First-principles data

formula  symmetry  theory  calculated band gap [eV]  observed
fluorite-type Al2Cu  Fm-3m  PBEsol+SOC  0.0  Al2Cu (Al2Cu type, I4/mcm): band gap = 0 eV (a metal, no gap)